| Compound | Space group | Method | Bulk modulus B_0 [GPa] | experimental value |
|---|---|---|---|---|
| orthorhombic Sc3Co2Si3 | Cmcm | r2SCAN | 126 | - |
| Sc5Ni | C2/m | r2SCAN | 64 | - |
| monoclinic CaAg2In2 | C2/m | r2SCAN | 53 | - |
| hexagonal Hf6CrBi2 | P-62m | r2SCAN | 107 | - |
| orthorhombic LiNiN | Pmc2_1 | r2SCAN | 66 | - |
| tetragonal BaLa5S8 | I-4 | r2SCAN | 70 | - |
| orthorhombic BiCuS3 | Pnma | r2SCAN | 42 | - |
| cubic Co3Sn7 | Im-3m | r2SCAN | 104 | - |
| orthorhombic copper metagermanate | Pmma | r2SCAN+rVV10 | 64 | bulk modulus = 39.5 GPa (orthorhombic, hydrostatic pressure medium, high-pressure X-ray diffraction) |
| YScAs | P4/nmm | r2SCAN | 83 | - |
| monoclinic PdSnSe3 | C2/m | r2SCAN+rVV10 | 27 | - |
| ScNiRh2 | P4/mmm | r2SCAN | 182 | - |